At the PET-MAD-S 1.6 (machine-learned potential) level, Cd2HfAlPd4 (P4/nmm) (2 + 2 superlattice) shows a formation energy per atom of -0.62 eV atom⁻¹.
According to DFT-PBEsol, NbAs2 (C2/m) has a formation energy per atom of -0.60 eV atom⁻¹.
At the SevenNet-l3i5 (machine-learned potential) level, Ta2Pd (I4/mcm) shows a formation energy per atom of -0.09 eV atom⁻¹.
At the MS2 level, Cd2In2BiSbSe2 (Pm, no. 6) (1/1 superlattice) (remark: doubtful: it includes the strain energy of another functional's geometry) shows a formation energy per atom of -0.25 eV atom⁻¹.
According to MACE-MPA-0 (machine-learned potential), InIr5 (P-3m1) has a formation energy per atom of 0.16 eV atom⁻¹.
At the BLYP level, MgHf2In (P4/mmm, no. 123) (remark: doubtful: it includes the strain energy of another functional's geometry) shows a formation energy per atom of -0.01 eV atom⁻¹.
At the DFT-HSE06 level, YNiPtB2C (Cmme, no. 67) (1/1 superlattice) shows a formation energy per atom of -0.62 eV atom⁻¹.
At the r²SCAN+rVV10 level, an atomically thin sheet of Ni3GeTe2 shows a formation energy per atom of -0.19 eV atom⁻¹.
At the MS-B86bl level, YRu3Ni2 (P6/mmm) (remark: doubtful: it includes the strain energy of another functional's geometry) shows a formation energy per atom of -0.08 eV atom⁻¹.
At the DFT-PBEsol level, NaCuBrI (P3m1) shows a formation energy per atom of -0.88 eV atom⁻¹.
According to DFT-PBEsol, MnCoFe2Al8 (P4/mmm, no. 123) (2/2 superlattice) has a formation energy per atom of -0.36 eV atom⁻¹.
According to DFT-r2SCAN, YCu2Ni2In (Imm2, no. 44) (1/1 superlattice) has a formation energy per atom of -0.33 eV atom⁻¹.
According to DFT-HSE06, Sr2Fe2BiAsN (Cm) (1 + 1 superlattice) (remark: not the ground state; doubtful: it includes the strain energy of another functional's geometry) has a formation energy per atom of -0.04 eV atom⁻¹.
At the vdW-DF2 level, SrLaAu4Sn4 (P4mm, no. 99) (1/1 superlattice) (remark: doubtful: it includes the strain energy of another functional's geometry) shows a formation energy per atom of -0.34 eV atom⁻¹.
At the PET-OMat-S (machine-learned potential) level, Cs2SnGeI6 (R3m, no. 160) (2/2 superlattice) shows a formation energy per atom of -1.02 eV atom⁻¹.
According to DFT-PBEsol, Ba2CPNIBr (Pm, no. 6) (2/2 superlattice) has a formation energy per atom of -1.24 eV atom⁻¹.